r2SCAN run on wurtzite gallium nitride (P6_3mc), substitutional S on the N site, charge state +1 finished: S off-site displacement Δr = 0.03 Å